Relaxed structures from a DFT study of the reaction CH3CHCH2* → CH2CHCH2* + H* on Ir(211) precovered with 7.3 CO per nm²

They can include metastable forms and reference structures, such as a clean host or a free molecule. Learned potentials proposed many of the starting structures, and made any amorphous part.

A slab (C8Ir72O8), relaxed in rev-vdW-DF2 with the first 36 atoms held:
88
Lattice="10.5678 0 0 -2.1136 10.3543 0 0 0 25" pbc="T T F"
Ir 9.511 0.863 6
Ir 7.397 2.589 6
Ir 5.284 4.314 6
Ir 3.17 6.04 6
Ir 1.057 7.766 6
Ir -1.057 9.492 6
Ir 3.523 0 6.788
Ir 1.409 1.726 6.788
Ir -0.705 3.451 6.788
Ir 7.75 5.177 6.788
Ir 5.636 6.903 6.788
Ir 3.523 8.629 6.788
Ir 5.988 0.863 7.575
Ir 3.875 2.589 7.575
Ir 1.761 4.314 7.575
Ir -0.352 6.04 7.575
Ir 8.102 7.766 7.575
Ir 5.988 9.492 7.575
Ir 0 0 8.363
Ir 8.454 1.726 8.363
Ir 6.341 3.451 8.363
Ir 4.227 5.177 8.363
Ir 2.114 6.903 8.363
Ir 0 8.629 8.363
Ir 2.466 0.863 9.151
Ir 0.352 2.589 9.151
Ir 8.806 4.314 9.151
Ir 6.693 6.04 9.151
Ir 4.579 7.766 9.151
Ir 2.466 9.492 9.151
Ir 7.045 0 9.938
Ir 4.932 1.726 9.938
Ir 2.818 3.451 9.938
Ir 0.705 5.177 9.938
Ir -1.409 6.903 9.938
Ir 7.045 8.629 9.938
Ir 9.494 0.841 10.711
Ir 7.386 2.581 10.717
Ir 5.286 4.308 10.707
Ir 3.16 6.027 10.698
Ir 1.051 7.766 10.707
Ir -1.062 9.479 10.717
Ir 1.403 1.705 11.469
Ir 9.845 3.441 11.469
Ir 7.735 5.16 11.52
Ir 5.628 6.892 11.482
Ir 3.513 8.618 11.483
Ir 1.396 10.336 11.52
Ir 5.964 0.862 12.312
Ir 3.887 2.569 12.258
Ir 1.766 4.32 12.255
Ir -0.373 6.048 12.258
Ir 8.107 7.74 12.312
Ir 5.993 9.496 12.303
Ir 10.557 0.011 13.077
Ir 8.468 1.717 13.077
Ir 6.327 3.436 13.06
Ir 4.212 5.178 13.087
Ir 2.118 6.889 13.088
Ir -0.012 8.612 13.06
Ir 0.351 2.587 13.752
Ir 4.566 7.749 13.765
Ir 2.401 0.838 13.994
Ir 8.796 4.245 13.994
Ir 6.63 6 13.984
Ir 2.441 9.423 13.985
Ir 2.751 3.463 14.496
Ir 0.731 5.113 14.496
Ir 7.058 0.008 14.594
Ir 4.923 1.774 14.607
Ir -1.359 6.903 14.606
Ir 7.048 8.639 14.594
C 1.908 0.465 15.738
C 8.531 3.698 15.741
C 6.122 5.675 15.736
C 2.233 8.87 15.741
C 7.115 0.285 16.438
C 4.778 2.278 16.394
C -0.818 6.854 16.388
C 7.301 8.713 16.442
O 1.608 0.23 16.828
O 8.363 3.368 16.834
O 5.814 5.494 16.833
O 2.124 8.541 16.841
O 4.726 2.58 17.511
O -0.501 6.858 17.502
O 7.173 0.459 17.579
O 7.449 8.775 17.586
